DFT results

Compound, Symmetry, Case, Method, Remark, Result
"RuO4 on O-terminated TiN(111), with a full O layer occupying the next N layer's sites", -, "non-dissociative adsorption, θ = 1.08 nm⁻²", rev-vdW-DF2, not checked against measurements; an idealized termination; a bond of the surface opens, binding energy to the surface (negative if bound) -2.44 eV
(101) face of α-cristobalite (SiO2) bearing 4.9 single silanol groups per square nanometer, -, "reaction C3H9OSi* + H* → C3H10OSi at a full inhibitor layer of (dimethylamino)trimethylsilane (bound by SiMe3(NMe2) + H* → SiC3H9* + C2H7N; 2.5 per nm²), slab cell with a surface area of 1.63 nm²", r2SCAN+rVV10, -, O–Si bond length of the newly formed bond in the product 1.76 Å
bare (0001)-oriented cobalt surface, -, "surface Co atom (bonded to 9 Co, and to B of the adsorbate; 0.1 Å above the adsorbate-free surface's top heavy atom; one of 2 alike) beside reacted B2H6 (split into B2H5 (on Co) and H (on Co)), θ = 1.19 nm⁻²", r2SCAN on r2SCAN+rVV10 geometries, other products may be lower, "ground-state partial charge on Co from Bader analysis 0.12 e; final-state Bader charge of Co, including the core-hole charge -0.01 e; ground-state μ_spin(Co) 1.89 μB; local spin moment of Co in the presence of the core hole 0.54 μB"
amorphous In-Ga-Zn oxide (In:Ga:Zn = 1:1:4), -, "Ga atom (neighbours O at 1.79, 1.83, 1.87 and 1.91 Å; nearest metal Ga at 3.05 Å), defect-free, quenched sample 2", r2SCAN ΔSCF, not checked against measurements; a learned potential made the glass, ΔE_B(Ga 2p) with respect to the pristine-film Ga average 0.24 eV
surface step CH3C* + O* → CH2C* + OH* on the (111) face of nickel, -, -, harmonic transition-state theory on RPBE//rev-vdW-DF2, -, "log10 of the forward rate constant in s⁻¹ at 200 °C, per site at unit coverages -1.3; log10 of the forward rate constant in s⁻¹ at 300 °C, per site at unit coverages 1.2; log10 of the forward rate constant in s⁻¹ at 400 °C, per site at unit coverages 2.9; log10 of the reverse rate constant in s⁻¹ at 300 °C, per site at unit coverages 6.6"
clean silicon (001) 2×1 surface with one tin atom in the nearest like top-layer site not bonded to the site, -, "reaction Si2H6(g) → Si2H5* + H* (dissociative adsorption) at the two atoms of one dimer (bare Si and bare Si), lateral cell area of 2.36 nm²", transition-state theory on rev-vdW-DF2//r2SCAN+rVV10, r2SCAN+rVV10 missed its lab check on barriers, "log₁₀ of the rate of crossing the barrier from the gas, per free site, in s⁻¹, at p = 1 Torr and T = 400 °C 3.0; log₁₀ of the rate of crossing the barrier from the gas, per free site, in s⁻¹, at p = 1 Torr and T = 600 °C 2.6; log₁₀ of the rate of crossing the barrier from the gas, per free site, in s⁻¹, at p = 1 Torr and T = 800 °C 2.4; log₁₀ of the rate of crossing the barrier from the gas, per free site, in s⁻¹, at p = 1 Torr and T = 1000 °C 2.3; base-10 logarithm of the rate constant (s⁻¹) at 400 °C, with the adsorbed state as the initial state 9.5; base-10 logarithm of the rate constant (s⁻¹) at 600 °C, with the adsorbed state as the initial state 9.9"
polar orthorhombic (Pca21) ZrO2 with N on 3.12% of the anion sites and compensating vacancies on 1.56% of the O sites, -, "stress-free, Zr32O61N2 cell", r2SCAN+rVV10, not checked against measurements, unit-cell edge length a 5.266 Å; b-axis lattice constant 5.064 Å; cell length c 5.102 Å
hcp Ru, -, "titanium-vacancy complex (Vac_Ru–Ti_Ru), ground-state configuration along the migration path", RPBE, a rival form or path lies close; the same calculation in PBEsol missed its lab check, defect relaxation volume -2.0 Å3
O interstitial in amorphous Ga2O3, -, "peroxo species when q = 0, r(O–Ga) = 1.86, 2.16 Å and, for the partner atom, r(O′–Ga) = 1.90, 2.16 Å", HSE06, "a learned potential made the glass; not checked against measurements, and a related check on crystals missed; a single hole may be bound too weakly; one site in one model", transition level ε(0/−1) measured down from the CBM 0.59 eV; transition level ε(−1/−2) measured down from the CBM 1.92 eV; transition level ε(0/−1) measured from the VBM 3.08 eV; transition level ε(−1/−2) measured from the VBM 1.75 eV
wurtzite GaN, P63mc, "copper incorporated on the gallium sublattice (Cu_Ga), spin magnetic moments of 2 and 1 μB in charge states 0 and -1, respectively", HISS, such values missed their lab check, "relaxation energy in charge state 0, from the equilibrium geometry of charge state -1 0.50 eV; Huang-Rhys parameter for charge state 0, from the relaxed geometry of charge state -1 16; 1D effective phonon energy ħΩ, charge 0, 0/-1 CCD 24 meV; relaxation energy in charge state -1, from the equilibrium geometry of charge state 0 0.76 eV; Huang-Rhys parameter for charge state -1, from the relaxed geometry of charge state 0 21; 1D effective phonon energy ħΩ, charge -1, 0/-1 CCD 32 meV"
"freestanding ZrO2 membrane with (111) faces and 2 cation layers, derived from the polar oIII polymorph (Pca2_1)", -, "spontaneous polarization along c, positive termination takes up 1 OH⁻ and negative termination 1 H⁺, both per 46 Å²", HSE06 on r2SCAN+rVV10 geometries, not checked against measurements; sensitive to the arrangement of H; the k-mesh can miss a band edge, "electron affinity χ of the positively poled surface, referenced to the bulk conduction band minimum 2.11 eV; electron affinity E_vac − E_C (bulk E_C, surface with negative bound polarization charge) 1.77 eV"
"monoclinic (P21/c) Hf0.5Zr0.5O2 with La on 6.25% of the cation sites, Ge on 3.12% of the cation sites and compensating vacancies on 1.56% of the O sites", -, "stress-free, one quasi-random Zr15Hf14La2GeO63 cell", HSE06 on r2SCAN+rVV10 geometries, not checked against measurements, "highest occupied level relative to that of the polar Pca2_1 phase, aligned at the anions 0.01 eV; conduction band edge relative to that of the polar Pca21 phase, with levels aligned at the anions 0.07 eV"
"O vacancy near the SiO2/Si0.75Ge0.25(110) interface, with Si0.75Ge0.25 strained to Si", -, "in a-SiO2, 5.5 Å from interface 2, site bonded to 2 Si, E_F at the Si0.75Ge0.25 VBM, referenced to molecular O2", r2SCAN, one site in one model; not checked against measurements, formation energy (q = +1) 8.15 eV; formation energy (q = 0) 6.15 eV
dissociation of TaO2Br⁻ into TaO2⁻ and Br in the gas phase, -, -, ωB97M-V//ωB97X-D3(BJ), not checked against measurements, reaction energy for dissociation at 0 K 4.42 eV
non-crystalline In-Zn oxide of metal composition In:Zn = 5:1, -, "In atom (bonded to 6 O; 3.91 Å from the defect) (the lower in coupling of 2 such) at an O vacancy holding two H (charge 0; as two H on metals; the missing O was bonded to 4 In and 1 Zn; nearest metals Zn at 1.7 Å, In at 2.4 Å, In at 2.6 Å, In at 2.7 Å and In at 2.7 Å)", LAK on r2SCAN geometries, "such values missed their lab check, which had only other elements; a learned potential made the glass", C_Q(¹¹⁵In) -236 MHz
Si at the coincidence interface of Ru(0001) with β-Si3N4(0001), -, "one solute atom per 1.58 nm², matched at 25:3 surface cells, rotated by 30°, Si3N4 strained by 2.6% and 2.6%", r2SCAN, "this method missed its lab check; an idealized interface, with no sites tried inside the Si3N4", "ΔW_sep per solute atom (Rice-Wang), solute on the Ru fracture surface, negative for embrittlement -0.10 eV; change in work of separation per area for cleavage that leaves the solute on ruthenium -0.01 J m-2"
"dissociative electron ionisation of an isolated SnHI molecule into SnH⁺, atomic iodine and 2 outgoing electrons", -, -, r2SCAN-D4//ωB97X-D3(BJ), not checked against measurements, "E_th (thermochemical, 0 K) 10.20 eV"
cubic SiGe, F-43m, "Si recoil, primary knock-on atom with 4 bonds to Ge, initial kinetic energy 10.9 eV, directed along [0.34 0.92 -1], 49° from head-on with a bonded neighbor, aimed 1.0 Å wide of the Si atom 3.8 Å ahead, one 144-atom simulation at 0 K", r2SCAN molecular dynamics, -, time of maximum potential energy 157.0 fs; displacement of the primary knock-on atom from its lattice site at maximum potential energy 4.85 Å; minimum Ge–Ge distance reached in the cell 2.81 Å; closest approach between any germanium atom and any silicon atom in the cell 1.98 Å; minimum Si–Si distance reached in the cell 2.32 Å
gaseous Hf(NEtMe), -, name: (ethylmethylamido)hafnium, r2SCAN-D4//ωB97X-D3(BJ), not checked against measurements, vertical ionization potential 5.91 eV; adiabatic ionisation energy 5.79 eV
amorphous HfO2 surface bearing 6.7 OH groups per nm², -, "reaction Hf(NMe2)4 → HfC8H24N4(H)* (in which the surface's O-H bond parts, with what it took from the surface in brackets; Hf(NMe2)4 = tetrakis(dimethylamido)hafnium) at a full inhibitor layer of ethanethiol (bound by EtSH + OH* → C2H5S* + H2O; 3.3 per nm²), 10 Pa gas pressure, 1.19 nm² cell", transition-state theory on r2SCAN+rVV10, not checked against measurements; an unconfirmed saddle; one patch of a glass that a learned potential made; with estimated vibrations, "log10 of the reverse rate constant in s⁻¹ at 250 °C 9.2; log10 of the forward turnover frequency in s⁻¹ at 250 °C, neglecting the reverse reaction 0.6"
the gas-phase dissociation MnBr(CO)⁺ → MnBr + CO⁺, -, -, ωB97M-V//ωB97X-D3(BJ), "not checked against measurements; unsure, as CCSD(T) disagrees", reaction energy for dissociation at 0 K 7.72 eV
amorphous Ta2O5 with 4.7 OH per nm², -, "reaction [C2H5O]* + Hf(NMe2)4 → NMe2* + [C2H5O]Hf(NMe2)3 (Hf(NMe2)4 = tetrakis(dimethylamido)hafnium) at a full inhibitor layer of ethanol (bound by EtOH + OH* → C2H5O* + H2O; 4.7 per nm²), 1.27 nm² cell", rev-vdW-DF2//r2SCAN+rVV10, not checked against measurements; in the adsorbed product the ligand only bridges to the surface; one patch of a glass that a learned potential made; the slab has a lower form, energy change of reaction from isolated reactants to adsorbed products -0.99 eV
gas-phase reaction GeMe2 → GeMe + Me, -, -, PBE0-D3(BJ), a structure keeps a stray imaginary mode, "initial-state Ge-C bond length for the ligand that is lost 1.991 Å; total Wiberg-Mayer bond order to the dissociating ligand 0.97; compliance-based force constant of the bond that breaks 212 N/m; q_Bader(LG), reactant (LG = leaving group) -0.43 e; bond snapping energy (electronic, unrelaxed fragments) 315 kJ/mol"
Hf0.5Zr0.5O2 in the polar orthorhombic Pca2_1 structure with Al replacing 6.25% of the cations and O vacancies on 1.56% (compensating) and 3.12% (uncompensated) of the O sites, -, "zero stress, single Hf15Zr15Al2O61 SQS, homogeneous polarization switching via Pbcm, O ions crossing the cation planes", r2SCAN+rVV10, not checked against measurements, "transition-state energy for polarization switching, relative to the initial polar state 142.5 meV per formula unit; energy of the switched state relative to the initial state, with the dopant sites unchanged 38.1 meV per formula unit; spontaneous polarization P_s (half the switched charge along c) 70.9 μC/cm²"
amorphous SiO2 with an orthorhombic HfO2(100) overlayer, -, mean line of the regular O atoms inside the amorphous SiO2 in a stack, r2SCAN ΔSCF on HSE06 geometries, one small model of the interface; includes this model's interface dipole, "core-level O 1s binding energy (from the valence band maximum of orthorhombic HfO2, calibrated to one measured line) 529.94 eV"
rhombohedral GeTe, R3m, "mode I cleavage on (11-20), polar rhombohedral structure, cut between atomic planes 2.09 Å apart, with Ge and Te outermost on both sides", r2SCAN+rVV10 on r2SCAN geometries, not checked against measurements, "relaxed cleavage energy (sum over both faces, 1×1 cell) 1.006 J m-2; rigid W_sep (both faces together, unrelaxed) 1.404 J m-2; critical stress σ_c for rigid cleavage, estimated at the r²SCAN peak-stress opening 8.24 GPa"
ZrO2 in the polar orthorhombic Pca2_1 structure with Sc replacing 6.25% of the cations and O vacancies on 1.56% (compensating) and 1.56% (uncompensated) of the O sites, -, "zero pressure, one Zr30Sc2O62 SQS", r2SCAN, not checked against measurements, unit-cell edge length a 5.270 Å; b-axis lattice constant 5.068 Å; cell length c 5.101 Å
tetragonal TiAlN2, I41/amd, "silver diffusing by the vacancy mechanism, ordered compound, not a random alloy, X_N–V_N pair (X = migrating atom)", PBEsol on r2SCAN geometries, the same calculation in r2SCAN missed its lab check; diffusion in real samples may be far faster, "activation energy of diffusion with equilibrium vacancies, referenced to N2 6.30 eV"
formation of MoN(PF3)3* and H* from Mo(NH)(PF3)3* on the Mo/N-terminated β-Mo2N(001) slab, -, -, harmonic transition-state theory on r2SCAN+rVV10//rev-vdW-DF2, the same calculation in rev-vdW-DF2 missed its lab check on barriers, log10(k_f/s⁻¹) at 200 °C 1.9; log10(k_f/s⁻¹) at 300 °C 4.0; log10(k_f/s⁻¹) at 400 °C 5.5
H/Si(110), -, "reaction Ge2H6(g) + H* → GeH3* + GeH4(g) (exchange with a surface group; the molecule's Ge atom gives one of its own H atoms to the leaving group, and takes the surface's) at a surface Si atom, lateral cell area of 1.25 nm²", transition-state theory on rev-vdW-DF2//r2SCAN+rVV10, not checked against measurements; a lower path may exist, "log₁₀ of the rate of crossing the barrier from the gas, per free site, in s⁻¹, at p = 1 Torr and T = 400 °C -5.3; log₁₀ of the rate of crossing the barrier from the gas, per free site, in s⁻¹, at p = 1 Torr and T = 600 °C -3.2; log₁₀ of the rate of crossing the barrier from the gas, per free site, in s⁻¹, at p = 1 Torr and T = 800 °C -1.9; log₁₀ of the rate of crossing the barrier from the gas, per free site, in s⁻¹, at p = 1 Torr and T = 1000 °C -1.0; base-10 logarithm of the rate constant (s⁻¹) at 400 °C, with the adsorbed state as the initial state 3.5"
HI adsorbed on the clean α-Al2O3(0001) surface, -, "non-dissociative adsorption, θ = 0.73 nm⁻²", r2SCAN+rVV10, "at best metastable, as a reacted form is lower in r2SCAN+rVV10", slab deformation energy 0.11 eV; deformation energy of the adsorbate 0.00 eV; adsorbate-surface interaction energy E_int at the adsorbed geometry -0.67 eV; nonlocal correlation contribution to the adsorption energy (dispersion) -0.16 eV; ZPE change on adsorption 0.03 eV; top harmonic vibrational wavenumber of the adsorbate 2289 cm-1
Cr_S in free-standing monolayer 2H-WS2, -, -, HSE06, "such sites, shapes and spins missed their lab check", "Bader (QTAIM) charge of the Cr atom, q = -1 0.68 e"